First-principles data

Calculations on a Zr self-interstitial in monoclinic ZrO2 (charge +3, spin 1/2, about C1 symmetry, nucleus: Zr with 7 O at 2.01 to 2.36 Å and 1 Zr at 2.57 Å, 2.57 Å from the atom with the most spin) with PBEsol on HSE06 geometries (remark: hardly checked against measurements for such a metal; much of the isotropic part may be the PAW potential's error; the isotropic part is numerically unsure by about 3 MHz; the orbital term is left out, and may be large; the isotropic part lacks core polarization) yield an a_iso(⁹¹Zr) of 15.6 MHz.

Calculations on a Fe-on-Ga substitution in β-Ga2O3 (Ga site with 6 O ligands, mean bond length 2.00 Å, net spin moment 4 μB when the charge is +1 and 5 μB when it is 0) with DD-r²SCAN (remark: the spin is unsure) yield a (+1/0) CTL above the VBM of 0.89 eV and a (+1/0) CTL below the CBM of 4.65 eV.

With HSE06-D3(BJ)//r²SCAN+rVV10, we obtain for the reaction Ge2H6(g) → GeH3* + GeH3* (dissociative adsorption; the two halves go to facing atoms of two dimer rows) at whichever two nearby dimer atoms give the lowest path (bare Si and bare Si) on biaxially strained (−1.5%) clean Si(001)-(2×1) (cell cross-section 2.29 nm² parallel to the surface) (remark: not checked against measurements) an adsorption energy of the reactant before it reacts (negative values mean binding) of -0.88 eV and a reaction energy ΔE, separated reactants → product, at the most favorable site found of -2.73 eV.

Calculations on the reaction Ru(tmm)(CO)3 → C7H5O3Ru* + H* (by C-H scission; Ru(tmm)(CO)3 = tricarbonyl(trimethylenemethane)ruthenium) at a full inhibitor layer of pyridine (bound by pyridine → pyridine*; 2.5 per nm²) on pristine Ru(0001) (surface cell area 1.57 nm², p = 10 Pa) with transition-state theory on rev-vdW-DF2//r²SCAN+rVV10 (remark: not checked against measurements; an unconfirmed saddle; assumes that the H is carried off; the inhibitors move aside, over an unknown barrier; with estimated vibrations) yield a log10 of the net rate per site in s⁻¹ at 150 °C, for this reaction in the absence of competing ones of -10.2, a log10 of the net rate per site in s⁻¹ at 250 °C, for this reaction in the absence of competing ones of -8.5 and a log10 of the net rate per site in s⁻¹ at 350 °C, for this reaction in the absence of competing ones of -7.3.

Calculations on a 4-atom Cu cluster on hydroxylated monoclinic HfO2(-111), with 2.3 terminal OH and 2.3 bridging OH per nm² (most stable isomer lying flat on the surface) with r²SCAN+rVV10 yield a min. d(Cu–Cu), intracluster of 2.30 Å, a minimum distance to surface O atoms of 1.94 Å, a net Bader charge of the cluster of 0.22 e, a Σm_Hirshfeld over the cluster atoms (spin only) of 0.0 Bohr magnetons and an energy to detach the cluster from the support with its shape held frozen (positive if bound) of 4.84 eV.

With r2SCAN, we obtain for an Ru atom occupying an Ti site in amorphous TiB2 (averaged over sites) (remark: not checked against measurements; a learned potential made the glass; some hops differ from the host atom's; sites were chosen for an easy hop of the host's atom) a binding energy with an adjacent titanium vacancy, positive when binding is favorable of 0.00 eV and an activation energy offset from titanium self-diffusion by vacancy hopping (migration energy difference minus vacancy binding energy) of -0.05 eV.

With optB86b-vdW, we obtain for a two-quintuple-layer α-In2Se3 slab with stacking sequence AcBbA-BcCaB and both tetrahedral sides adjoining the van der Waals gap (at 2 GPa vertical pressure, sites listed from the bottom up, capitals for anions) (remark: not checked against measurements; a layer's own planes slip at some shifts, so it may keep its form only by symmetry) a change in electrostatic potential from the bottom vacuum to the top vacuum of -16.5 mV, an interlayer shear mode frequency in the rigid-layer approximation of 17.7 1/cm, a layer-breathing mode (LBM) frequency for rigid layers of 31.1 1/cm and a ΔV (electrostatic potential averaged over atomic sites, top layer − bottom layer) of -16.3 mV.

With transition-state theory on r²SCAN+rVV10, we obtain for the reaction Si-H* + SiMe3(NMe2) → Si-NMe2* + SiHMe3 (SiMe3(NMe2) = (dimethylamino)trimethylsilane) on β-Si3N4(0001) with 6.0 Si-H and 6.0 NH per nm² (1.50 nm² cell, gas at 10 Pa) (remark: this method missed its lab check on sticking probabilities; with estimated vibrations) an Arrhenius activation energy of the surface reaction starting from the adsorbed state at 250 °C of 2.18 eV, a log10 of the forward prefactor in s⁻¹ at 250 °C, with the adsorbed state as the initial state of 10.3, a log10 of the surface reaction rate constant relative to the adsorbed state, k in s⁻¹, T = 250 °C of -10.7, a log10 of the reverse rate constant in s⁻¹ at 250 °C of -8.1 and a log10 of the reactive uptake coefficient at 250 °C of -23.9.

Calculations on SiHI2(ads) on PtSi(011) (b < a < c setting) with outermost Si layer with r²SCAN+rVV10//rev-vdW-DF2 (remark: the same calculation in rev-vdW-DF2 missed its lab check) yield a ΔEf (vs. HI(g), SiH4(g), H2(g)) of -2.86 eV.

With r²SCAN on HSE06 geometries, we obtain for an Al vacancy in theta-Al2O3 in No. 12 (charge -2, spin 1/2, on the Al site with 4 O at a mean 1.77 Å, about Cs symmetry, nucleus: Al with 4 O at 1.75 to 1.77 Å, 4.31 Å from the atom with the most spin, mean of 2 alike) (remark: the isotropic part lacks core polarization) an isotropic hyperfine parameter a for ²⁷Al of 0.78 MHz and a ²⁷Al dipolar hyperfine coupling b (A∥ = a_iso + 2b) of 0.38 MHz.

With r2SCAN, we obtain for (La,Si):ZrO2, tetragonal P42/nmc, 12.5% La plus 6.25% Si cation-site substitution with compensating vacancies on 3.12% of O sites (fully relaxed, single Zr26La4Si2O62 SQS) (remark: not checked against measurements; the tetragonal cell is distorted, and is tetragonal only on average) a calculated bandgap (counting any defect levels) of 4.17 eV.

Calculations on gaseous W(O)Me (name: methyloxotungsten) with ωB97M-V//ωB97X-D3(BJ) yield a proportion of W 6s character in the extra electron's orbital in the optimised anion structure of 57 %, a proportion of W 5d character in the extra electron's orbital in the optimised anion structure of 29 %, a contribution from outside the free atoms' occupied shells to the extra electron's orbital in the optimised anion of 9 % and an excess-electron orbital RMS radius (optimised anion) of 2.1 Å.

Calculations on transition state 2 for aqueous-phase rupture of the Sc–O bond by F⁻ in a ScF2(H2O)-OSc(OH)2(H2O) cluster representing Sc2O3 (3 further explicit waters, etchant at 1 mol/L, a path on which the metal first binds the new group; at this point: Sc-O breaks) with B3LYP-D4/C-PCM yield a d(Sc–O) for the bond to the leaving group of 3.278 Å and an imag. freq. (abs. value) of 88 1/cm.

Calculations on an In atom (bonded to 5 O; to 6 O without the defect; 2.20 Å from the defect) at an O vacancy (charge +2; the missing O was bonded to 2 In and 1 Ga; nearest metals In at 2.2 Å, In at 2.2 Å, Ga at 2.3 Å, Ga at 3.5 Å and Ga at 3.5 Å) in amorphous ternary oxide containing indium and gallium in a mole ratio of 1 to 1 with r2SCAN (remark: such values missed their lab check, which had only other elements; a learned potential made the glass) yield a QCC C_Q for In-115 of 355 MHz and an EFG asymmetry parameter η of 0.63.

With LAK on r²SCAN geometries, we obtain for an O atom (bonded to 2 Ga and 1 Zn; 3.14 Å from the defect) at an O vacancy holding two H (charge 0; as two H on metals; the missing O was bonded to 2 In and 1 Ga; nearest metals In at 1.8 Å, Ga at 1.8 Å, In at 2.3 Å, Ga at 3.1 Å and Ga at 3.2 Å) in amorphous oxide with a metal composition of In:Ga:Zn = 1:3:2 (remark: such values missed their lab check; a learned potential made the glass) a ¹⁷O quadrupole coupling C_Q (eQV_zz/h) of 4.49 MHz.

Calculations on an O atom (bonded to 2 In, 1 Ga and 1 Zn at 1.91 to 2.24 Å) in amorphous In-Ga-Zn oxide (In:Ga:Zn = 2:1:1) (defect-free, quenched sample 1) with r2SCAN (remark: such values missed their lab check; a learned potential made the glass) yield a ¹⁷O quadrupole coupling C_Q (eQV_zz/h) of 1.68 MHz and an EFG asymmetry parameter η of 0.86.